BaCaPb (Pnma)
functional: DFT-r2SCAN
modulus of rigidity: 19 GPa
modulus of elasticity in tension: 46 GPa